First-principles data

zinc-blende GaSb in F-43m, C on Ga's site, charge +1, no free-carrier scattering, 1e20 defects/cm³ by PBEsol (partly with r²SCAN force constants) + T-matrix and Boltzmann transport (remark: the same calculation in r2SCAN missed its lab check on dopants that give free carriers; the defect's scattering is probably a little low; the host's gap nearly or wholly closes in this functional; sensitive to a small gap between the defect's levels) => reduction of the lattice thermal conductivity at 300 K 31 %, added thermal resistivity at 300 K 15 m K/kW
monoclinic Al7BN8 in No. 8, Mg at an interstitial site, ordered structure, atoms exchanged with the bulk elements by HSE (remark: a lower state may be missing; the guest may have taken a host atom's site; not checked against measurements) => formation energy with Fermi level at valence band top (charge +1) -0.31 eV, formation energy with Fermi level at valence band top (charge 0) 2.72 eV
amorphous SiO2 with 4.1 OH per 100 Å² of surface, reaction O-H* + HfI4 → O-HfI3* + HI at a full inhibitor layer of acetic acid (bound by AcOH + OH* → C2H3O2* + H2O; 3.4 per nm²), surface cell area 1.45 nm², p = 10 Pa by transition-state theory on rev-vdW-DF2//r²SCAN+rVV10 (remark: not checked against measurements; one patch of a glass that a learned potential made; the slab has a lower form; with estimated vibrations) => Arrhenius activation energy of desorption of the gaseous product (250 °C) 0.28 eV, log10 of the rate constant of desorption of the gaseous product in s⁻¹ (250 °C) 12.5
the gas-phase reaction AlH2(MeCp) → AlH + MeCpH, MeCpH: 1-methylcyclopentadiene by r²SCAN-D4//PBE0-D3(BJ) (remark: not checked against measurements) => reaction enthalpy at 298 K 231.2 kJ/mol